Calculations on tetragonal Tl2PbBr2F2 (I4/mmm) with r²SCAN+rVV10 yield a distance to the next valence band of 1.80 eV.
Calculations on Sr2Pt4Ge3Bi (P-4m2) with r2SCAN yield a plasma frequency of 4.58 eV, a rms Fermi velocity of 6.20 ×10⁵ m/s, a resistivity times mean free path of 15.3 ×10⁻¹⁶ Ω m², a lowest plasma frequency of 2.88 eV, a highest plasma frequency of 5.23 eV and a resistivity times mean free path along best axis of 11.5 ×10⁻¹⁶ Ω m².
Calculations on tetragonal Ti6ZnGa (P4/mmm) with r2SCAN yield a shear modulus of 63.8 GPa, a Young's modulus of 161 GPa, a Poisson ratio of 0.26, a density of 5.42 g/cm³, a hydrostatic bulk modulus of 111 GPa and a universal anisotropy index of 0.51.
Calculations on rhombohedral Sc4IrAg3 (R-3m) with r2SCAN yield a resistivity times mean free path along worst axis of 15.3 ×10⁻¹⁶ Ω m².
Calculations on orthorhombic NbCoSi (Pnma) with r2SCAN yield a formation energy of -0.69 eV/atom.
With r2SCAN, we obtain for orthorhombic Zr3V2Ga6 (Pmmn) an electrons per atom (filled shells, Ga 4p) of 2.2 and a band centre from the Fermi level (filled shells, Ga 4p) of -3.04 eV.
Calculations on triclinic Cs3Mn3V4O16 (P-1) with r²SCAN+U yield a hole mass (along a) of 3.5 m_e.
Calculations on orthorhombic TiTa14Cr (Cmmm) with r2SCAN yield a magnetic moment of 0.01 μB/atom.
Calculations on tetragonal DyAu2Si2 (I4/mmm) with r2SCAN yield a shear modulus of 48.8 GPa, a Young's modulus of 130 GPa, a Poisson ratio of 0.33, a density of 11.1 g/cm³, a hydrostatic bulk modulus of 128 GPa and a universal anisotropy index of 0.59.
Calculations on hexagonal AcZn3N3 (P6_3/m) with r2SCAN yield an electron effective mass of 0.24 m_e.
With r2SCAN, we obtain for monoclinic KCr5S8 (C2/m) a Neel temperature of 110 K, a mean field temperature of 228 K and a Curie Weiss temperature of -16 K.
With r2SCAN, we obtain for cubic Ca3HgF8 (Pm-3m) an electron density of states mass of 0.69 m_e, an effective density of conduction states at 300 K of 1.4e+19 per cm³, a distance to the next conduction band of 4.10 eV, a hole mass of 2.5 m_e, a hole density of states mass of 5.1 m_e and an effective density of valence states at 300 K of 2.9e+20 per cm³.